First-principles data

Na2HgBr2I2 in P1
functional: PET-OMat-S (machine-learned potential)
Hill-averaged shear modulus GH: 2.10 GPa
Hill Young's modulus EH: 5.61 GPa
ν_VRH: 0.335
polycrystalline longitudinal sound velocity: 1.521 km/s
vt (polycrystal): 0.757 km/s
θD from elastic constants: 72.35 K